With r2SCAN with HSE06 band edges, we obtain for S on O's site in aragonite CaCO3 [Pnma] (site 4c at 0.1 0.25 0.58, in the growth that favours it most) (remark: further charges may be stable) an E_f(q = +1, E_F = E_VBM) of 0.23 eV.
With HSE06, we obtain for a terbium-on-silver substitution in AgCuSnTe4Zn [I-4] (remark: further charges may be stable; 4f levels left out) a transition level (+2/0) above E_v of 0.25 eV and a transition level (+2/0) below E_c of 0.19 eV.
Calculations on the samarium nickel oxide SmNiO3 [Pnma, no. 62] with r2SCAN+U yield an absolute difference between majority- and minority-spin VBM energies of 0.85 eV and a width of the fully spin-polarized energy window above the CBM of 1.48 eV.
With r2SCAN, we obtain for 197Au Mössbauer spectroscopy of intermetallic Ba3Sr3AuIn2 [P-62m, no. 189] a Mössbauer quadrupole splitting of gold of 1.95 mm/s, an EFG V_zz (Au) of 18.4 ×10²¹ V/m² and an EFG asymmetry (Au) of 0.00.
Calculations on the thallium lead mercury selenide Tl2PbHg2Se4 [C2/m, no. 12] with r2SCAN+rVV10 yield an EFG V_zz (Hg) of 21.9 ×10²¹ V/m² and an EFG asymmetry (Hg) of 0.55.
With HSE06, we obtain for p-type conduction in calcium bismuth oxide CaBi2O4 [C2/c, no. 15] a thermoelectric power (TEP) at 900 K with doping of 1e+18 per cubic centimetre of 786 uV/K, a thermoelectric power (TEP) at 900 K with doping of 1e+19 per cubic centimetre of 588 uV/K, a thermoelectric power (TEP) at 900 K with doping of 1e+20 per cubic centimetre of 390 uV/K and a thermoelectric power (TEP) at 900 K with doping of 1e+21 per cubic centimetre of 195 uV/K.
Calculations on ferroelectric LiNbO3 [R3c, no. 161] with r2SCAN with HSE06 band edges yield a p-type pinning level above the valence band edge of 2.31 eV and a depth of the n-type pinning level below E_C of 0.38 eV.
Calculations on W2MoTe4Se2 [P3m1, no. 156] with r2SCAN + spin-orbit coupling yield a spin splitting ΔE_VB of 480 meV.
Calculations on Cr2(SO4)3 [R-3, no. 148] (at a temperature of 600 K) with r2SCAN+U yield a median mean free path (MFP) of heat-conducting phonons of 5.7 nm, a median phonon group velocity (heat-carrying modes) of 2.9 km/s and a median phonon scattering time for heat-carrying modes of 2.0 ps.
With HSE06, we obtain for the potassium sodium aluminum fluoride K3Na2AlF9 [P-3m1, no. 164] a theoretical E_gap of 0.24 eV.
With r2SCAN, we obtain for intermetallic Ba3Mg2Ga4 [C2/m, no. 12] an EFG asymmetry (Mg) of 0.53.
Calculations on 193Ir Mössbauer spectroscopy of scandium iridium oxide Sc6Ir2O [P21/c, no. 14] with r2SCAN yield a Mössbauer quadrupole splitting of iridium of -3.15 mm/s, an EFG V_zz (Ir) of -19.0 ×10²¹ V/m² and an EFG asymmetry (Ir) of 0.68.
With r2SCAN, we obtain for 193Ir Mössbauer spectroscopy of intermetallic CaMgIr4 [F-43m, no. 216] a Mössbauer quadrupole splitting of iridium of -2.77 mm/s, an EFG V_zz (Ir) of -18.0 ×10²¹ V/m² and an EFG asymmetry (Ir) of 0.00.
With r2SCAN+rVV10 shifted to the HSE06 gap, we obtain for the rubidium lead tin sulfide Rb2PbSn2S4 [C2/m, no. 12] a direct optical absorption onset E_onset at 10 μm⁻¹ of 2.17 eV.
With r2SCAN + spin-orbit coupling, we obtain for intermetallic CrRh2Pd [R-3m, no. 166] a m_orb(Cr) for M ∥ [0.50 1 0.03] of 0.018 μB, a m_orb(Rh) for M ∥ [0.50 1 0.03] of 0.012 μB and an orbital moment μ_L of Cr for spins parallel to the a axis of 0.021 μB.
With r2SCAN, we obtain for TlGe3TaO9 [P-6c2] (at 300 K) a c-axis lattice thermal conductivity of 1.4 W/m·K.
Calculations on the chromium aluminum carbide Cr2AlC [R-3m, no. 166] with r2SCAN + spin-orbit coupling yield a chromium orbital moment m_orb for S ∥ c of -0.008 μB and an orbital moment μ_L of Cr for spins parallel to the a axis of -0.006 μB.
With r2SCAN, we obtain for 197Au Mössbauer spectroscopy of manganese iron gold nitride Mn2FeAuN [P4/mmm, no. 123] a Mössbauer quadrupole splitting of gold of -0.17 mm/s, an EFG V_zz (Au) of -1.58 ×10²¹ V/m² and an EFG asymmetry (Au) of 0.00.
With r2SCAN, we obtain for the iron oxide Fe5O8 [C2/m, no. 12] an energy above the hull (EAH) of 50 meV/atom and a mass density of 4.98 g cm⁻³.
With r2SCAN with HSE06 band edges, we obtain for the Nb_Ti defect in bronze-phase TiO2 (Wyckoff position 4i (0.1, 0, 0.21), at the chemical potential limit that most favours the defect) (remark: further charges may be stable) a formation energy ΔE_f with the Fermi level at the center of the bandgap of -1.38 eV.
Calculations on the Ni_Mg defect in akimotoite (MgSiO3) [R-3, no. 148] (Δμ at the growth limit of lowest defect ΔH_f) with r2SCAN with HSE06 band edges yield a formation energy ΔE_f with the Fermi level at the center of the bandgap of 0.01 eV.
With r2SCAN+rVV10, we obtain for a hexagonal GaN(10-10)/trigonal SiO2(10-10) junction an ideal work of separation (W_sep) of 2.16 J/m2 and a dipole potential step across the interface of -0.64 eV.
Calculations on the N_F defect in L-Mg2NF (Δμ at the growth limit of lowest defect ΔH_f) with r2SCAN with HSE06 band edges yield a formation energy ΔE_f with the Fermi level at the center of the bandgap of 2.70 eV.
Calculations on 197Au Mössbauer spectroscopy of intermetallic ScPdAu [Cmcm, no. 63] with r2SCAN yield a Mössbauer quadrupole splitting of gold of -2.47 mm/s, an EFG V_zz (Au) of -23.2 ×10²¹ V/m² and an EFG asymmetry (Au) of 0.05.
Calculations on the v_Be defect in BeSiAsP [Cc, no. 9] with HSE06 (remark: further charges may be stable) yield a transition level (+2/0) above E_v of 0.10 eV, a transition level (+2/0) below E_c of 1.61 eV, an acceptor level (0/−1) above E_v of 0.51 eV and an acceptor level (0/−1) below E_c of 1.20 eV.
Calculations on C14H17N3O4 [P-1, no. 2] with r2SCAN+rVV10 shifted to the HSE06 gap yield an Abbe number V_d of 8.0.
With r2SCAN shifted to the HSE06 gap, we obtain for the palladium platinum sulfide PdPtS2 [Pmmm, no. 47] a direct optical absorption coefficient α at λ = 589 nm of 11 per μm.
With r2SCAN, we obtain for the lanthanum palladium gold germanide LaPdAuGe2 [P4/nmm, no. 129] an EFG V_zz (Au) of -11.2 ×10²¹ V/m² and an EFG asymmetry (Au) of 0.00.
With r2SCAN, we obtain for intermetallic HfZr2Au4Sn4 [I-42m, no. 121] an EFG V_zz (Au) of 6.18 ×10²¹ V/m², an EFG asymmetry (Au) of 0.49, an absolute value of eQV_zz/h at the gold nucleus of 81.8 MHz and a frequency of the uppermost Au NQR line of 42.5 MHz.
Calculations on PdCu4Au3 [Pmma] with r2SCAN yield an EFG asymmetry (Pd) of 0.35.
With r2SCAN+rVV10, we obtain for Ba3AsS [P21/m, no. 11] an energy above the hull (EAH) of 70 meV/atom, an atomisation energy per atom of 4.17 eV per atom, a DOS at the Fermi level of 0.18 per eV per atom and an unrenormalised electronic heat capacity coefficient of 2.15 mJ/(mol K²).
With r2SCAN, we obtain for the VN/BeTe(110) interface a γ_int of 1.25 J/m2.